First-principles data

According to r2SCAN, an O atom (bonded to 3 In; 3.56 Å from the defect) at an O vacancy holding one H (charge -1; as H on metal; the missing O was bonded to 2 In and 2 Zn; nearest metals In at 1.7 Å, In at 2.0 Å, Zn at 2.3 Å, Zn at 2.9 Å and Ga at 3.6 Å) in amorphous phase of In-Ga-Zn-O with 5:1:3 cation stoichiometry (remark: not checked against measurements; a learned potential made the glass; it may ionize in a larger cell; metals trap two of the electrons, and in HSE06 such forms are almost never as stable as charge +1; without the cell's charged background, about 0.2 eV higher per unit of positive charge; with the core hole its sign may differ) has an O 1s XPS binding energy shift (initial-state approximation) referenced to the mean of all O sites in the defect-free film of -0.75 eV and an initial-state chemical shift of the O 1s XPS binding energy from the same atom's defect-free value of -0.22 eV.
At the r2SCAN level, an O atom (bonded to 1 In, 2 Ga and 1 Zn; 3.32 Å from the defect) at an O vacancy (charge +2; the missing O was bonded to 2 In, 1 Ga and 1 Zn; nearest metals In at 2.5 Å, Zn at 2.5 Å, In at 2.6 Å, Ga at 3.1 Å and Ga at 3.1 Å) in amorphous phase of In-Ga-Zn-O with 3:2:1 cation stoichiometry (remark: not checked against measurements; a learned potential made the glass; without the cell's charged background, about 0.2 eV higher per unit of positive charge; with the core hole its sign may differ) shows an O 1s XPS binding energy shift (initial-state approximation) referenced to the mean of all O sites in the defect-free film of 0.03 eV and an initial-state chemical shift of the O 1s XPS binding energy from the same atom's defect-free value of -0.05 eV.
At the r2SCAN level, an O atom (bonded to 2 In and 1 Ga; 3.38 Å from the defect) at interstitial H (charge -1; as H on metal; nearest metals In at 1.8 Å, In at 2.8 Å, Zn at 2.9 Å, Ga at 3.2 Å and In at 3.2 Å) in amorphous In-Ga-Zn oxide (In:Ga:Zn = 10:1:1) (remark: not checked against measurements; a learned potential made the glass; usually not the lowest form at this charge; includes a lasting rearrangement of the glass; without the cell's charged background, about 0.2 eV higher per unit of positive charge; with the core hole its sign may differ) shows an O 1s XPS binding energy shift (initial-state approximation) referenced to the mean of all O sites in the defect-free film of -0.11 eV and an initial-state chemical shift of the O 1s XPS binding energy from the same atom's defect-free value of -0.19 eV.
According to r2SCAN, an O atom (bonded to 4 Zn; 3.39 Å from the defect) at an O vacancy holding one H (charge -1; as H on metal; the missing O was bonded to 1 In, 1 Ga and 2 Zn; nearest metals Ga at 1.5 Å, Zn at 1.9 Å, In at 2.0 Å, Zn at 2.7 Å and Zn at 2.8 Å) in amorphous phase of In-Ga-Zn-O with 5:1:6 cation stoichiometry (remark: not checked against measurements; a learned potential made the glass; it may ionize in a larger cell; metals trap two of the electrons, and in HSE06 such forms are almost never as stable as charge +1; without the cell's charged background, about 0.2 eV higher per unit of positive charge; with the core hole its sign may differ) has an O 1s XPS binding energy shift (initial-state approximation) referenced to the mean of all O sites in the defect-free film of -0.28 eV and an initial-state chemical shift of the O 1s XPS binding energy from the same atom's defect-free value of 0.06 eV.
At the r2SCAN level, interstitial H (charge -1; with two electrons trapped on metals) in amorphous phase of In-Ga-Zn-O with 3:1:1 cation stoichiometry (remark: not checked against measurements; a learned potential made the glass; without the cell's charged background, about 0.2 eV higher per unit of positive charge; with the core hole its sign may differ; most sites may ionize in a larger cell; some sites aren't minima in HSE06; most sites include a lasting rearrangement of the glass; most sites are probably less stable than at charge +1) shows an O 1s core-level shift ΔEB in the initial-state approximation, averaged over O within 4 Å of the defect excluding hydroxyl groups and referenced to those atoms without the defect (mean value for 33 sites) of -0.05 eV, an initial-state ΔEB(O 1s) (mean for non-hydroxyl O within 4 Å of the defect, referenced to the same atoms in the defect-free cell, lowest of 33 sites) of -0.21 eV and a ΔBE(O 1s) (initial state, with defect minus without for the same atoms, mean over non-OH O at r ≤ 4 Å from the defect, max over 33 sites) of 0.29 eV.
According to r2SCAN, an O atom (bonded to 1 Ga and 2 Zn; 1.63 Å from the defect) at interstitial H (charge +1; as a hydroxyl; nearest metals Ga at 2.3 Å, Zn at 2.4 Å, Zn at 2.5 Å, Zn at 2.7 Å and Ga at 2.9 Å) in amorphous phase of In-Ga-Zn-O with 1:3:2 cation stoichiometry (remark: not checked against measurements; a learned potential made the glass; includes a lasting rearrangement of the glass; without the cell's charged background, about 0.2 eV higher per unit of positive charge; with the core hole its sign may differ) has an O 1s XPS binding energy shift (initial-state approximation) referenced to the mean of all O sites in the defect-free film of 0.29 eV and an initial-state chemical shift of the O 1s XPS binding energy from the same atom's defect-free value of -0.01 eV.
According to r2SCAN, an O atom (bonded to 1 In and 3 Zn; 3.52 Å from the defect) at interstitial H (charge -1; as a hydroxyl; nearest metals Zn at 2.5 Å, Zn at 2.7 Å, In at 2.8 Å, In at 2.8 Å and In at 3.0 Å) in non-crystalline In-Zn oxide of metal composition In:Zn = 1:1 (remark: not checked against measurements; a learned potential made the glass; it may ionize in a larger cell; metals trap two of the electrons, and in HSE06 such forms are almost never as stable as charge +1; without the cell's charged background, about 0.2 eV higher per unit of positive charge; with the core hole its sign may differ) has an O 1s XPS binding energy shift (initial-state approximation) referenced to the mean of all O sites in the defect-free film of -0.25 eV and an initial-state chemical shift of the O 1s XPS binding energy from the same atom's defect-free value of -0.53 eV.
According to r2SCAN, an O atom (neighbours Ga at 1.81 Å (which has 4 O), Zn at 1.88 Å (4 O), In at 2.10 Å (5 O); 3.72 Å from the defect) at an O vacancy with one H 3.6 Å away (charge -1; as H on metal; the missing O was bonded to 2 In and 1 Zn; the metals nearest to the vacant site are Zn at 1.4 Å, Ga at 1.5 Å, In at 2.4 Å, Zn at 2.9 Å and Zn at 3.5 Å) in amorphous InGaZnO4 quenched at 3 K/ps (remark: not checked against measurements; a learned potential made the glass; metals trap two of the electrons, and in HSE06 such forms are almost never as stable as charge +1; without the cell's charged background, about 0.2 eV higher per unit of positive charge; with the core hole its sign may differ) has an O 1s XPS binding energy shift (initial-state approximation) referenced to the mean of all O sites in the defect-free film of -0.66 eV and an initial-state chemical shift of the O 1s XPS binding energy from the same atom's defect-free value of -1.09 eV.
At the r2SCAN level, an O atom (bonded to 1 Ga and 3 Zn; 2.74 Å from the defect) at an O vacancy holding two H (charge +2; as one H on metal and a hydroxyl; the missing O was bonded to 2 Ga and 1 Zn; nearest metals Ga at 1.7 Å, Zn at 2.0 Å, Ga at 2.9 Å, Zn at 3.0 Å and Ga at 3.3 Å) in amorphous Ga-Zn oxide (Ga:Zn = 1:5) (remark: not checked against measurements; a learned potential made the glass; without the cell's charged background, about 0.2 eV higher per unit of positive charge; with the core hole its sign may differ) shows an O 1s XPS binding energy shift (initial-state approximation) referenced to the mean of all O sites in the defect-free film of 0.48 eV and an initial-state chemical shift of the O 1s XPS binding energy from the same atom's defect-free value of 0.08 eV.
According to r2SCAN, an O atom (bonded to 3 In; 1.83 Å from the defect) at interstitial H (charge +1; as a hydroxyl; nearest metals In at 2.5 Å, In at 2.5 Å, In at 2.6 Å, In at 2.9 Å and Ga at 3.0 Å) in non-crystalline In-Ga oxide of metal composition In:Ga = 2:1 (remark: not checked against measurements; a learned potential made the glass; without the cell's charged background, about 0.2 eV higher per unit of positive charge; with the core hole its sign may differ) has an O 1s XPS binding energy shift (initial-state approximation) referenced to the mean of all O sites in the defect-free film of -0.23 eV and an initial-state chemical shift of the O 1s XPS binding energy from the same atom's defect-free value of 0.35 eV.
At the r2SCAN level, an O atom (bonded to 4 In; 3.56 Å from the defect) at an O vacancy holding one H (charge -1; as H on metal; the missing O was bonded to 1 In and 2 Ga; nearest metals Ga at 1.9 Å, Ga at 2.0 Å, In at 2.3 Å, In at 3.0 Å and Zn at 3.5 Å) in amorphous In-Ga-Zn oxide (In:Ga:Zn = 2:1:1) (remark: not checked against measurements; a learned potential made the glass; it may ionize in a larger cell; metals trap two of the electrons, and in HSE06 such forms are almost never as stable as charge +1; without the cell's charged background, about 0.2 eV higher per unit of positive charge; with the core hole its sign may differ) shows an O 1s XPS binding energy shift (initial-state approximation) referenced to the mean of all O sites in the defect-free film of 0.01 eV and an initial-state chemical shift of the O 1s XPS binding energy from the same atom's defect-free value of -0.25 eV.
According to r2SCAN, an O atom (bonded to 3 Ga; 3.44 Å from the defect) at interstitial H (charge -1; as H on metal; nearest metals In at 1.8 Å, In at 2.2 Å, In at 2.5 Å, Ga at 3.0 Å and Ga at 3.2 Å) in non-crystalline In-Ga oxide of metal composition In:Ga = 1:1 (remark: not checked against measurements; a learned potential made the glass; usually not the lowest form at this charge; without the cell's charged background, about 0.2 eV higher per unit of positive charge; with the core hole its sign may differ) has an O 1s XPS binding energy shift (initial-state approximation) referenced to the mean of all O sites in the defect-free film of -0.20 eV and an initial-state chemical shift of the O 1s XPS binding energy from the same atom's defect-free value of 0.04 eV.
At the r2SCAN level, an O atom (bonded to 1 In and 3 Zn; 2.93 Å from the defect) at an O vacancy holding one H (charge +1; as H on metal; the missing O was bonded to 2 In and 1 Zn; nearest metals Zn at 1.8 Å, In at 2.0 Å, In at 2.3 Å, In at 3.2 Å and Zn at 3.5 Å) in non-crystalline In-Zn oxide of metal composition In:Zn = 1:2 (remark: not checked against measurements; a learned potential made the glass; without the cell's charged background, about 0.2 eV higher per unit of positive charge; with the core hole its sign may differ) shows an O 1s XPS binding energy shift (initial-state approximation) referenced to the mean of all O sites in the defect-free film of -0.41 eV and an initial-state chemical shift of the O 1s XPS binding energy from the same atom's defect-free value of 0.10 eV.
At the r2SCAN level, an O vacancy holding two H (charge +2) in non-crystalline In-Ga oxide of metal composition In:Ga = 1:2 (remark: not checked against measurements; a learned potential made the glass; without the cell's charged background, about 0.2 eV higher per unit of positive charge; with the core hole its sign may differ; some sites aren't minima in HSE06; some sites include a lasting rearrangement of the glass) shows an O 1s core-level shift ΔEB in the initial-state approximation, averaged over O within 4 Å of the defect excluding hydroxyl groups and referenced to those atoms without the defect (mean value for 8 sites) of 0.15 eV, an initial-state ΔEB(O 1s) (mean for non-hydroxyl O within 4 Å of the defect, referenced to the same atoms in the defect-free cell, lowest of 8 sites) of 0.07 eV and a ΔBE(O 1s) (initial state, with defect minus without for the same atoms, mean over non-OH O at r ≤ 4 Å from the defect, max over 8 sites) of 0.25 eV.
According to r2SCAN, an O atom (bonded to 2 Ga and 1 Zn; 3.73 Å from the defect) at interstitial H (charge +1; as a hydroxyl; nearest metals Ga at 2.3 Å, Zn at 2.4 Å, Ga at 2.4 Å, Ga at 2.6 Å and Zn at 2.7 Å) in non-crystalline Ga-Zn oxide of metal composition Ga:Zn = 1:2 (remark: not checked against measurements; a learned potential made the glass; without the cell's charged background, about 0.2 eV higher per unit of positive charge; with the core hole its sign may differ) has an O 1s XPS binding energy shift (initial-state approximation) referenced to the mean of all O sites in the defect-free film of 0.26 eV and an initial-state chemical shift of the O 1s XPS binding energy from the same atom's defect-free value of 0.22 eV.
According to r2SCAN, an O atom (bonded to 2 In and 1 Zn; 3.92 Å from the defect) at an O vacancy with one H 2.2 Å away (charge -1; as H on metal; the missing O was bonded to 1 In and 3 Zn; the metals nearest to the vacant site are Zn at 1.5 Å, In at 1.9 Å, Zn at 2.4 Å, Zn at 2.5 Å and Zn at 3.7 Å) in amorphous phase of In-Ga-Zn-O with 2:1:2 cation stoichiometry (remark: not checked against measurements; a learned potential made the glass; metals trap two of the electrons, and in HSE06 such forms are almost never as stable as charge +1; without the cell's charged background, about 0.2 eV higher per unit of positive charge; with the core hole its sign may differ) has an O 1s XPS binding energy shift (initial-state approximation) referenced to the mean of all O sites in the defect-free film of 0.05 eV and an initial-state chemical shift of the O 1s XPS binding energy from the same atom's defect-free value of 0.07 eV.
At the r2SCAN level, an O atom (bonded to 2 In and 2 Zn; 3.23 Å from the defect) at an O vacancy (charge 0; the missing O was bonded to 1 In and 3 Zn; nearest metals In at 1.7 Å, Zn at 1.8 Å, Zn at 2.1 Å, Zn at 2.5 Å and In at 3.3 Å) in non-crystalline In-Zn oxide of metal composition In:Zn = 1:3 (remark: not checked against measurements; a learned potential made the glass; it may ionize in a larger cell; with the core hole its sign may differ) shows an O 1s XPS binding energy shift (initial-state approximation) referenced to the mean of all O sites in the defect-free film of 0.03 eV and an initial-state chemical shift of the O 1s XPS binding energy from the same atom's defect-free value of -0.13 eV.
According to r2SCAN, an O atom (bonded to 3 Ga; 2.85 Å from the defect) (the higher in shift of 2 such) at an O vacancy holding one H (charge +1; as H on metal; the missing O was bonded to 3 Ga; nearest metals Ga at 1.7 Å, Ga at 1.9 Å, Ga at 2.4 Å, Ga at 3.6 Å and Ga at 3.8 Å) in amorphous phase of In-Ga-Zn-O with 1:4:1 cation stoichiometry (remark: not checked against measurements; a learned potential made the glass; without the cell's charged background, about 0.2 eV higher per unit of positive charge; with the core hole its sign may differ) has an O 1s XPS binding energy shift (initial-state approximation) referenced to the mean of all O sites in the defect-free film of 0.01 eV and an initial-state chemical shift of the O 1s XPS binding energy from the same atom's defect-free value of 0.35 eV.
At the r2SCAN level, an O atom (bonded to 2 Ga and 1 Zn; 3.02 Å from the defect) at an O vacancy holding one H (charge -1; as H on metal; the missing O was bonded to 1 In, 1 Ga and 1 Zn; nearest metals Ga at 1.8 Å, Zn at 2.1 Å, In at 2.6 Å, Zn at 3.0 Å and Ga at 3.2 Å) in amorphous phase of In-Ga-Zn-O with 1:2:1 cation stoichiometry (remark: not checked against measurements; a learned potential made the glass; it may ionize in a larger cell; metals trap two of the electrons, and in HSE06 such forms are almost never as stable as charge +1; without the cell's charged background, about 0.2 eV higher per unit of positive charge; with the core hole its sign may differ) shows an O 1s XPS binding energy shift (initial-state approximation) referenced to the mean of all O sites in the defect-free film of -0.10 eV and an initial-state chemical shift of the O 1s XPS binding energy from the same atom's defect-free value of 0.01 eV.
According to r2SCAN, an O atom (bonded to 2 In and 1 Zn; 3.19 Å from the defect) at interstitial H (charge -1; as H on metal; nearest metals Ga at 1.6 Å, In at 1.9 Å, Zn at 2.7 Å, Zn at 3.0 Å and Ga at 3.2 Å) in amorphous phase of In-Ga-Zn-O with 2:1:3 cation stoichiometry (remark: not checked against measurements; a learned potential made the glass; usually not the lowest form at this charge; without the cell's charged background, about 0.2 eV higher per unit of positive charge; with the core hole its sign may differ) has an O 1s XPS binding energy shift (initial-state approximation) referenced to the mean of all O sites in the defect-free film of -0.51 eV and an initial-state chemical shift of the O 1s XPS binding energy from the same atom's defect-free value of -0.13 eV.
According to r2SCAN, an O atom (bonded to 1 Ga and 2 Zn; 2.82 Å from the defect) (the higher in shift of 2 such) at an O vacancy holding two H (charge 0; as two H on metals; the missing O was bonded to 2 Ga and 1 Zn; nearest metals Ga at 2.0 Å, Zn at 2.0 Å, Ga at 2.3 Å, Ga at 3.2 Å and Ga at 3.2 Å) in non-crystalline Ga-Zn oxide of metal composition Ga:Zn = 2:1 (remark: not checked against measurements; a learned potential made the glass; with the core hole its sign may differ) has an O 1s XPS binding energy shift (initial-state approximation) referenced to the mean of all O sites in the defect-free film of -0.10 eV and an initial-state chemical shift of the O 1s XPS binding energy from the same atom's defect-free value of 0.07 eV.
According to r2SCAN, an O atom (bonded to 1 In and 2 Ga; 3.78 Å from the defect) at interstitial H (charge +1; as a hydroxyl; nearest metals Ga at 2.5 Å, In at 2.6 Å, Ga at 2.6 Å, In at 2.6 Å and Ga at 2.7 Å) in non-crystalline In-Ga oxide of metal composition In:Ga = 1:5 (remark: not checked against measurements; a learned potential made the glass; without the cell's charged background, about 0.2 eV higher per unit of positive charge; with the core hole its sign may differ) has an O 1s XPS binding energy shift (initial-state approximation) referenced to the mean of all O sites in the defect-free film of 0.30 eV and an initial-state chemical shift of the O 1s XPS binding energy from the same atom's defect-free value of 0.10 eV.
At the r2SCAN level, an O atom (bonded to 2 In and 2 Zn; 3.36 Å from the defect) at interstitial H (charge -1; as a hydroxyl; nearest metals Zn at 2.4 Å, Zn at 2.4 Å, Zn at 2.7 Å, Zn at 2.7 Å and Zn at 3.0 Å) in amorphous In-Zn oxide (In:Zn = 1:5) (remark: not checked against measurements; a learned potential made the glass; it may ionize in a larger cell; metals trap two of the electrons, and in HSE06 such forms are almost never as stable as charge +1; includes a lasting rearrangement of the glass; without the cell's charged background, about 0.2 eV higher per unit of positive charge; with the core hole its sign may differ) shows an O 1s XPS binding energy shift (initial-state approximation) referenced to the mean of all O sites in the defect-free film of 0.39 eV and an initial-state chemical shift of the O 1s XPS binding energy from the same atom's defect-free value of -0.14 eV.
At the r2SCAN level, an O atom (bonded to 3 Ga; 2.61 Å from the defect) at an O vacancy holding one H (charge -1; as H on metal; the missing O was bonded to 3 Ga; nearest metals Ga at 1.9 Å, Ga at 2.0 Å, Ga at 2.2 Å, Ga at 3.0 Å and Ga at 3.2 Å) in amorphous Ga2O3 (remark: not checked against measurements; a learned potential made the glass; metals trap two of the electrons; without the cell's charged background, about 0.2 eV higher per unit of positive charge; with the core hole its sign may differ) shows an O 1s XPS binding energy shift (initial-state approximation) referenced to the mean of all O sites in the defect-free film of 0.00 eV and an initial-state chemical shift of the O 1s XPS binding energy from the same atom's defect-free value of 0.30 eV.